Calculated properties

Calculations on BiOCl on Mo0.5W0.5S2 with r²SCAN+rVV10 with HSE06 band edges (remark: this method failed a lab check: barrier for holes) yield a valence band lineup (Mo0.5W0.5S2 measured from BiOCl) of 2.12 eV. Calculations on a hexagonal WSe2(0001)/cubic C(111) stack with r²SCAN+rVV10 with HSE06 band edges yield a valence band lineup (WSe2 measured from C) of 1.39 eV and a conduction band lineup (WSe2 measured from C) of -2.50 eV. Calculations on orthorhombic perovskite BaTiO3(010) grown on cubic CdTe(110) with r²SCAN+rVV10 yield a work of separation of 0.399 J/m^2, a minimum atom–atom distance between film and substrate of 2.20 Å and an interfacial dipole of -0.536 eV. Calculations on the Mo(110)–GaSe monolayer interface with r²SCAN+rVV10 yield a work of adhesion W_adh for rigid separation of 1.33 J/m^2, an interlayer distance of 2.40 Å, a WF of the contact of 4.65 eV and a vacuum level shift on adding the 2D layer of -0.319 eV.